{"compound": "adsorbed C₂H₄ on bare Mo(110)", "system": "coverage 0.89 × 10¹⁴ cm⁻², molecular state", "method": "RPBE", "remark": "at best metastable, as a reacted form is lower in r2SCAN+rVV10", "length of the shortest adsorbate-to-surface C-Mo bond [Å]": 2.20}